Simulation summary

Compound	Symmetry	Case	Method	Remark	Result
ordered ZnS0.25Se0.75	Amm2	uniaxial strain ε = -0.5% along [010]	DFT-PBEsol	-	average volume per atom 21.5 Å³/atom
Cr8Ni	I4/mmm	-	MACE-MPA-0 (machine-learned potential)	without LO-TO splitting	highest phonon wavenumber at q = 0 (without LO–TO splitting) 285 1/cm
Ir3RuTe8	R-3	-	hybrid DFT (HSE06)	-	DOS within ~0.4 eV of EF 0.551 states/eV per atom
Co3Ge4RuY2	P-4m2	-	DFT (r2SCAN)	doubtful	DOS within ~0.2 eV of EF 0.464 states/eV per atom
BaO9W7	P4/mmm	-	BEEF-vdW	-	DOS within ~0.4 eV of EF 0.565 states/eV per atom
Cu2HgSnS2Te2	C2	-	DFT (LDA)	doubtful: it includes the strain energy of another functional's geometry	ΔEf -0.23 eV atom⁻¹
Ag4CdSc5	P4/mmm	-	DFT-PBEsol	-	ΔEf -0.31 eV atom⁻¹
InAl2As3	Imm2	+2% uniaxial strain along [001], other dimensions held	DFT (r2SCAN)	-	orientationally averaged effective hole mass (harmonic average) 0.214 m_e; strain energy per atom 3.105 meV atom⁻¹; uniaxial stress (tension positive) 2.066 GPa
Fe4PdMn4	I4/mmm	-	mBEEF	doubtful: it includes the strain energy of another functional's geometry	ΔEf 0.13 eV atom⁻¹
Cu2GaAlSe4	Ama2	-	DFT (LDA)	doubtful: it includes the strain energy of another functional's geometry	energy per atom referenced to the I-42m atomic arrangement 29.08 meV atom⁻¹
NiO3Ti	R-3	62% unlike-species pairs, R-3 ordering	hybrid DFT (HSE06)	not the ground state	net magnetization 0.40 Bohr magnetons per atom
AuK5O2Se	P4/mmm	-	DFT-PBEsol	-	average volume per atom 27.8 Å³/atom